First-principles data

V2W (space group P-3m1, No. 164) by r2SCAN meta-GGA → calculated density 11.2 g cm⁻³